First-principles data

formula  case  theory  remark  spin-up specific resistance [fΩ m²]  spin-down channel area-specific resistance [fΩ m²]
Co substituting for Al at the Σ5 (210)[001] symmetric tilt grain boundary in CsCl-type NiAl  5.45 solute atoms per nm²  r²SCAN + Landauer transport  this method missed its lab check on pure metals' clean boundaries; what a magnetic solute adds depends strongly on the functional; may not be converged  1.97  3.03
Mn solute at the Σ5(001) twist GB in bcc Mo  substituting for Mo, 1.01 solute atoms per nm²  r²SCAN + Landauer transport  this method missed its lab check on pure metals' clean boundaries; what a magnetic solute adds depends strongly on the functional; the functionals differ on the solute's moment; may not be converged  2.28  2.25
Mn at the Σ5 (001) twist grain boundary in fcc Ir  substituting for Ir, 1.35 solute atoms per nm²  LDA + Landauer transport  the same calculation in r2SCAN missed its lab check on pure metals' clean boundaries; what a magnetic solute adds depends strongly on the functional; may not be converged  1.27  1.32
Co at the Σ3 (112)[1-10] symmetric tilt grain boundary in fcc Rh  substituting for Rh, 2.83 solute atoms per nm²  LDA + Landauer transport  the same calculation in r2SCAN missed its lab check on pure metals' clean boundaries; the functionals differ widely on the added resistance; what a magnetic solute adds depends strongly on the functional; may not be converged  0.819  0.845